DFT results

amorphous Si$_3$N$_4$ with 4.3 NH$_2$ and 4.3 NH per 100 Å² of surface, tricarbonyl(trimethylenemethane)ruthenium adsorbed on a full inhibitor layer of CF3COOH (bound by CF3COOH + NH2* → C2O2F3* + NH3; 3.4 per nm²), less one molecule per cell,, 1.16 nm² cell by transition-state theory on ωB97M-V//r2SCAN+rVV10 (remark: not checked against measurements; one patch of a glass that a learned potential made; the slab has a lower form; with estimated vibrations) => molecular desorption activation energy from the local Arrhenius slope at 250 °C 0.67 eV, 150 °C rate constant for desorption as the intact molecule, as log10(k/s⁻¹) 9.5, 250 °C rate constant for desorption as the intact molecule, as log10(k/s⁻¹) 11.1, 350 °C rate constant for desorption as the intact molecule, as log10(k/s⁻¹) 12.1
Si dangling bond (backed by two N and one O) with P in place of the Si near the interface of SiO2 on Si3N4, 0.7 Å into the amorphous Si3N4 from interface 2 by TASK (remark: one site in one model; shallow levels aren't counted) => equilibrium charge state for E$_F$ = E$_{VBM}$ of a-Si$_3$N$_4$ 0.00 e, equilibrium charge state at E$_F$ = E$_C$ in a-Si$_3$N$_4$ -2 e
(111) surface of iridium with 25% of its fcc hollows occupied by oxygen in a 2×2 superstructure, Co atom (bonded to H, 5 C and Co) of intact adsorbed dicobalt hexacarbonyl tert-butylacetylene, coverage 0.98 per nm² by PBEsol ΔSCF on r2SCAN+rVV10 geometries (remark: not checked against measurements; at best metastable, as a reacted form is lower; less sure for a transition metal in a compound) => core-level Co 2p3/2 binding-energy shift (relative to Co bonded to 5 C and Co in gaseous CCTBA, after adding the adsorbate-free surface's work function) -0.77 eV
gas-phase dissociation PGMEA⁻ (in loosely held pieces) → CH3OCH2CH(CH3)OCO⁻ + CH3, parent molecule: 1-methoxy-2-propyl acetate by ωB97M-V//ωB97X-D3(BJ) (remark: not checked against measurements; the ion is at best metastable) => energy of dissociation at 0 K 2.34 eV